Simulation summary

At the SevenNet-l3i5 (machine-learned potential) level, HfGe3O8 (P2/m) shows a formation energy per atom of -2.05 eV atom⁻¹.

At the EAM (force field) level, orthorhombic Ni4PtCoFe2 (Pmm2) shows a Hill shear modulus of 60.52 GPa, a VRH-averaged elastic modulus E of 162.6 GPa, a Poisson's ratio from the Hill-averaged bulk and shear moduli of 0.343, an aggregate compressional wave velocity VP of 4.804 km/s, a S-wave velocity of the polycrystalline material of 2.348 km/s and a Debye temperature derived from elastic moduli of 349.4 K.

At the r2SCAN+rVV10 level, tetragonal SnPbCl4 (P4/nmm) shows a formation energy per atom of -1.23 eV atom⁻¹.

According to GGA-PBEsol, monoclinic GaInCd4O6 (P2/m) has a DOS near EF (about ±0.4 eV) of 0.166 states/eV per atom.

At the r²SCAN level, orthorhombic SnTi2Ba3O9 (Cmm2) shows a unit cell dimension a of 5.696 Å, a unit-cell parameter b of 17.09 Å, a cell parameter along the c axis of 4.122 Å, a ρ_calc of 6.375 g/cm^3, an average nearest-neighbour interatomic distance of 2.119 Å and a distance from oxygen to the closest atom in its first coordination shell of 1.835 Å.

According to LDA, Mg2Co3Ni3C2 (P4mm) has a mean atomic volume of 10.3 Å³ per atom.

At the GGA-PBEsol level, MoFeSn (P63/mmc) (-3% biaxial strain in the (0001) plane) shows a calculated electronic band gap of 0.00 eV.

According to rVV10, orthorhombic GeS2 (germanium(IV) sulfide) (Ibam) (+1.2% biaxial strain in the (001) plane) has an electron effective mass m* of 0.62 mₑ.

At the EAM (force field) level, tetragonal Co6PtFe (P4/mmm) shows an elastic stiffness c44 of 99.42 GPa.

At the GGA-PBE level, tetragonal SiO2 (silicon dioxide) (P41212) (at 5 GPa) shows a ρ_calc of 2.691 g/cm^3, an average nearest-neighbour interatomic distance of 1.623 Å and a smallest separation between any silicon atom and another atom of 1.623 Å. Experimentally, SiO2 (cristobalite, P41212) at ambient pressure has a density of 2.3 g/cm³ (listed as specific gravity).

At the SevenNet-l3i5 (machine-learned potential) level, BAl2Sb2As (P3m1) (remark: without LO-TO splitting) shows a top zone-centre optical mode of 380 cm^-1.

According to WC, cubic LaLi2 (Fd-3m) has a formation energy per atom of 0.11 eV atom⁻¹.